Calculated properties

formula; symmetry; case; theory; remark; result
VCrGe2O8; Imm2; -; DFT (LDA); -; "electronic density of states near the Fermi level (within about 0.4 eV) 0.260 states/eV per atom; spin polarization near the Fermi level 94.76 %; highest spin magnetic moment among all atomic sites 2.203 μB"
Cu4In3GaO8; P2/m; N-for-O substitution (site 3 of 4), 1 in 16; DFT-r2SCAN; -; energy of substitution 4.06 eV
YCuO3; Pnma; Hf substituting for Y, 1 in 8; DD-RSH-CAM; doubtful; theoretical max. energy gap near EF 1.882 eV
Y3Rh9Sn3Si2; P-62m; neutral Si monovacancy, 34-atom cell; DFT-PBEsol; -; electronic density of states near the Fermi level (within about 0.4 eV) 0.416 states/eV per atom
Zr6RhAs2; P31m; -; DFT-PBEsol; -; electronic density of states near the Fermi level (within about 0.4 eV) 0.814 states/eV per atom
Pd3Cu2; P4/mmm; -; HSEsol; -; electronic density of states near the Fermi level (within about 0.2 eV) 0.487 states/eV per atom
CdPbHg2Zn2S6; P1; -; DFT-PBEsol; -; atomic volume 21.0 Å³/atom
(010)-oriented Pb4SnSe2Te3 surface; C2/m; 4.4 Å film; DFT-HSE06; -; theoretical smallest direct gap 1.782 eV
Ca4Bi2Sb; I-42d; neutral Bi vacancy, 28-atom cell, from the pure elements; WC; doubtful: it includes the strain energy of another functional's geometry; defect formation energy 0.96 eV
(100)-oriented ScRhPtSn surface; I-4m2; 6.3 Å film; DFT-r2SCAN; -; surface formation energy 1.49 J/m^2
(110)-oriented TaW2Mo surface; F-43m; 11.2 Å film; r2SCAN+SOC; -; E_vac − EF 4.73 eV
ordered SnS0.75Se1.25; P3m1; I-for-Se substitution (site 2 of 5), 1 in 15; PBEsol+D3; -; theoretical E_LUMO − E_HOMO 0.000 eV